Calculated properties

When the Ca_Ti defect in C54-TiSi₂ (1 in 12) is calculated with r2SCAN+rVV10, the mean density of states in a window of roughly ±0.4 eV centred on E_F is 0.384 states/eV per atom.

When the v_Zn× defect (next to 4 Cu, 2 Rh and 6 Zn) in Zn₅Cu₂Rh (C2/m) (32-atom cell) is calculated with r2SCAN meta-GGA, the mean density of states in a window of roughly ±0.4 eV centred on E_F is 0.275 states/eV per atom.

We ran DFT (PBEsol) on MgLu2Ni9 (R3m) and found that its mean density of states in a window of roughly ±0.4 eV centred on E_F is 1.019 states/eV per atom, its spin polarization near the Fermi level is -16.10 %, its Hill shear modulus is 71.68 GPa, its modulus of elasticity (Hill average) is 187.0 GPa, its elastic tensor component C11 is 258.7 GPa and its elastic tensor component C12 is 118.5 GPa.

We ran r2SCAN+SOC on ZnNi₂V (P4/mmm) and found that its mean density of states in a window of roughly ±0.4 eV centred on E_F is 0.675 states/eV per atom.

We ran r2SCAN+rVV10 on Zr₂MgN₃ (Pnma) and found that its mean density of states in a window of roughly ±0.4 eV centred on E_F is 0.164 states/eV per atom.

When the Pt_Co defect in AlCo₂Si₂ (P-3m1) (1 in 12) is calculated with vdW-DF2, the mean density of states in a window of roughly ±0.4 eV centred on E_F is 0.341 states/eV per atom.

We ran HSE12s on Ta₅As₂P₃ (P-6m2) and found that its mean density of states in a window of roughly ±0.4 eV centred on E_F is 0.121 states/eV per atom.

When K incorporated on the Ti sublattice in B11 TiAg (P4/nmm) (1 in 16) is calculated with HSE06 hybrid DFT, the mean density of states in a window of roughly ±0.4 eV centred on E_F is 0.371 states/eV per atom.